DFT results

r2SCAN gives C1 Cr2 Ge1 (R-3m) a net spin moment of 0.00 μB per atom.
r2SCAN gives Ca2 Cu1 Hf1 Se5 (Cmc21) a volume per atom of 23.2 Å3/atom.
r2SCAN+rVV10 shifted to the HSE06 gap predicts that C8H8S4 (P21/c) has a n (λ = 589 nm, E at 19° to c) of 1.94, a nb(589 nm) of 2.26 and a n(589 nm) at 31° from the a axis of 2.37.
r2SCAN+rVV10 predicts that Ag1 As1 B2 O6 (C2/c) has an elastic constant C11 of 48.1 GPa, an elastic constant C12 of 24.5 GPa, an elastic constant C13 of 18.7 GPa, an elastic constant C22 of 82.6 GPa, an elastic constant C23 of 47.3 GPa and an elastic constant C33 of 144 GPa.
r2SCAN predicts that Zn2GaTaN4 (Pmn21) has an elastic shear modulus of 72.4 GPa, a Young's modulus of 191 GPa, a Poisson ratio of 0.32, a density ρ of 7.43 g/cm3, an inverse volume compressibility of 172 GPa and an elastic anisotropy index Aᵁ of 0.05.
r2SCAN gives Pt2 Y2 Zr1 (P4/mbm) an electronic DOS at the Fermi energy of 0.94 per eV per atom.
r2SCAN gives marcasite-type RuP2 (Pnnm) a nearest-neighbour P–P distance of 2.24 angstrom and a NN Ru–P separation of 2.36 angstrom.
r2SCAN gives Al1 Cu1 La1 (C2/m) a ρλ along the worst axis of 19.0 ×10⁻¹⁶ Ω m².
r2SCAN gives LaAg(SO4)2 (P-1) a 3p-projected electron count per S site in the occupied bands of 1.2, a VBM-referenced center of mass of the occupied S 3p partial DOS of -7.07 eV, a 2p-projected electron count per O site in the occupied bands of 4.8 and a VBM-referenced center of mass of the occupied O 2p partial DOS of -3.79 eV.
r2SCAN gives Al3 C3 Cr2 W4 (C2/c) a magnetic polarization J of 0.33 T and a spin polarisation P(EF) of -3 %.
r2SCAN+rVV10 gives Br1 Te2 (Pnma) a hole mass along the b-axis of 0.25 m0 and a hole effective mass along a of 0.30 m0.
r2SCAN+rVV10 gives C12H14N8S2 (C2/c) a hole mass 6° off the c-axis of 2.6 m0, a hole mass along the b-axis of 3.5 m0 and a hole effective mass at 6° from the normal to the bc plane of 30 m0.
r2SCAN gives Ag2 Mg3 Pd1 (P4/mmm) a Pd-site Vzz of 1.03 ×10²¹ V/m², an electric field gradient asymmetry η at the palladium nucleus of 0.00, an absolute value of the nuclear quadrupole coupling constant of palladium of 16.5 MHz and a highest nuclear quadrupole resonance frequency of palladium of 4.95 MHz.
r2SCAN+U predicts that F6 Hg2 Tl1 U1 (Fm-3m) has a Tl-site Vzz of 0.00 ×10²¹ V/m², a Hg-site Vzz of 0.00 ×10²¹ V/m², a U-site Vzz of 0.00 ×10²¹ V/m², a F-site Vzz of 4.75 ×10²¹ V/m² and an electric field gradient asymmetry η at the fluorine nucleus of 0.00.
r2SCAN predicts that Cu1 Hf6 In2 (P-62m) has a mean imaginary part of the interband dielectric function from 800 to 2500 nm of 22.
r2SCAN+rVV10 gives C12H10CrO3S (P21) a hole mass along the b-axis of 16 m0 and a hole eff. mass (4° from ab-plane normal) of 18 m0.